{"compound": "orthorhombic Zn₃Ba₂Ge₅", "space_group": "#72", "method": "r²SCAN", "L*": 77, "redness (a*)": 2, "CIE b*": -1, "C* value in CIELAB color space": 2}
{"compound": "tetragonal Al₄InAu₃Y₂", "space_group": "#115", "method": "r²SCAN", "B0 [GPa]": 103}
{"compound": "tetragonal silver tantalate (AgTaO₃)", "space_group": "#127", "method": "HSE", "calculated VBM–CBM gap [eV]": 3.19}
{"compound": "orthorhombic NiNbTi", "space_group": "#46", "method": "r²SCAN", "average Bader volume of Ti [Å3]": 11.3, "average Bader volume of Nb [Å3]": 18.3, "average Bader volume of Ni [Å3]": 15.5}
{"compound": "SmNiSb", "space_group": "F-43m", "method": "r²SCAN", "remark": "4f levels left out", "calculated minimum direct band gap [eV]": 1.32, "calculated band gap with SOC [eV]": 0.46, "calculated lowest direct bandgap including spin-orbit interaction [eV]": 1.22}
{"compound": "monoclinic C₃H₄N₆O", "space_group": "#14", "method": "r2SCAN+rVV10", "calculated VBM–CBM gap [eV]": 2.97}
{"compound": "orthorhombic ordered In₀.₅Ga₁.₅Sn", "space_group": "#63", "method": "r²SCAN", "nearest-neighbour Ga–Ga distance [Å]": 2.86, "distance between the nearest gallium and tin atoms [Å]": 2.90, "distance between the nearest indium and gallium atoms [Å]": 2.91}
{"compound": "CuAgZn2", "space_group": "P4/mmm", "method": "r²SCAN", "optical dielectric constant (real part, 633 nm)": -14, "ε2 at 633 nm": 3.1}
{"compound": "ScNi3P2", "space_group": "C2/m", "method": "r²SCAN", "Sc 3d projected DOS at the Fermi level (states/eV per Sc atom)": 0.54, "Ni 3d projected DOS at the Fermi level (states/eV per Ni atom)": 0.57, "P 3p projected DOS at the Fermi level (states/eV per P atom)": 0.29}
{"compound": "tetragonal SnAgLa₆", "space_group": "#139", "method": "r²SCAN", "calculated band gap with SOC [eV]": 0.00}
{"compound": "Li2AgIrF8", "space_group": "Cmmm", "system": "193Ir Mössbauer spectrum", "method": "r²SCAN", "δ(Ir) relative to metallic Ir [mm/s]": -1.50}
{"compound": "monoclinic ThIn₂Cl₆", "space_group": "#14", "method": "r2SCAN+rVV10", "effective hole mass 21° away from the [101] direction [mₑ]": 1.6, "mh* along b [mₑ]": 3.5, "effective hole mass 12° away from the [101̄] direction [mₑ]": 4.4}
{"compound": "Zr3Zn2Ga", "space_group": "Cmmm", "method": "r²SCAN", "remark": "metallic, and in good metals electrons carry most of the heat", "bulk-to-shear modulus ratio": 3.61, "longitudinal wave speed cL [km s⁻¹]": 4.63, "sound velocity vT (shear mode) [km s⁻¹]": 2.08, "mean sound velocity vm [km s⁻¹]": 2.35, "TD [K]": 265, "lower limit of lattice thermal conductivity [W m⁻¹ K⁻¹]": 0.70}
{"compound": "monoclinic Al₇Zn₂Cr₂", "space_group": "#12", "method": "r²SCAN", "elastic stiffness constant C11 [GPa]": 174, "elastic stiffness constant C12 [GPa]": 53.7, "elastic stiffness constant C13 [GPa]": 42.6, "elastic stiffness constant C22 [GPa]": 177, "elastic stiffness constant C23 [GPa]": 55.0, "elastic stiffness constant C33 [GPa]": 205}
{"compound": "triclinic Mn₃Fe₂NbP₆O₂₄", "space_group": "#1", "method": "r2SCAN+U", "heat of formation [eV atom⁻¹]": -2.35}
{"compound": "monoclinic Ir₂Rh₃Co₄", "space_group": "#12", "method": "r²SCAN", "largest magnetic moment from the spin density integrated over an atomic sphere [Bohr magnetons]": 2.14}